Simulation summary

rev-vdW-DF2 predicts that InGaSe2 (R3m) (remark: doubtful: the gap is so narrow that the bands may be inverted) has an average electron effective mass of 0.06 m_0. DFT (r2SCAN) gives Si2N2O (Imm2) an average electron effective mass of 0.48 m_0. DFT-PBEsol predicts that MgCdZn8Se10 (P3m1) ((10-10) biaxial strain, ε = +1.5%) has an average electron effective mass of 0.09 m_0. DFT (r2SCAN) predicts that ScAlSi2O7 (C2) has an average electron effective mass of 2.16 m_0. DFT-PBEsol gives KNCO (R3m) an average electron effective mass of 0.67 m_0. mBJ predicts that polar orthorhombic ZrO2 ((100) biaxial strain, ε = -1%) has an average electron effective mass of 1.32 m_0. r2SCAN+D4 gives CuAu-I Ga0.5Al0.5As (-3% [100] uniaxial strain) an average electron effective mass of 0.16 m_0. DFT-PBE gives PbGe2SiO8 (C2) (+1% axial strain along [100] at fixed cross-section) an average electron effective mass of 0.69 m_0. DFT (r2SCAN) predicts that HfSi2GeO8 (P-1) (at 12 GPa) has an average electron effective mass of 0.61 m_0. DFT (r2SCAN) predicts that YAlO3 (R-3c) has an average electron effective mass of 1.05 m_0. DFT (LDA) gives InAlO3 (R3) ((0001) biaxial strain, ε = +0.75%) an average electron effective mass of 0.28 m_0. DFT-PBEsol predicts that LaSnAlTiO6 (F-43m) has an average electron effective mass of 1.36 m_0. DFT-PBEsol gives GaInO3 (R3) an average electron effective mass of 0.19 m_0. DFT-PBEsol predicts that SrCaTiSnO6 (P4mm) (remark: doubtful) has an average electron effective mass of 0.65 m_0. revPBE predicts that Pb2AlBiO6 (Fm-3m) (at 8 GPa) has an average electron effective mass of 0.23 m_0. DFT-PBE gives Ga2NP (P-4m2) an average electron effective mass of 0.08 m_0. DFT-PBEsol predicts that AlInGa2S6 (R3) has an average electron effective mass of 0.11 m_0. DFT (r2SCAN) gives Ge2Sb2S2Te3 (Cm) an average electron effective mass of 0.13 m_0. DFT-PBEsol predicts that zinc-blende CdTe (F-43m) (at 4 GPa) has an average electron effective mass of 0.07 m_0. Experiment gives CdTe (F-43m) at ambient pressure an electron mass of 0.11 m_e (density-of-states). DFT (r2SCAN) predicts that Cd5MgS5Se (P31m) has an average electron effective mass of 0.18 m_0. rev-vdW-DF2 predicts that Zn2STe (P-4m2) (-2.25% biaxial strain in the (110) plane) has an average electron effective mass of 0.10 m_0. LAK gives K4AgAuBi2 (C2/m) ((100) biaxial strain, ε = +0.5%) an average electron effective mass of 0.22 m_0. DFT-PBE predicts that calcite-type GaBO3 (R-3c) ((0001) biaxial strain, ε = -3%) has an average electron effective mass of 0.58 m_0. GLLB-SC predicts that CdZnSe2 (P3m1) has an average electron effective mass of 0.11 m_0.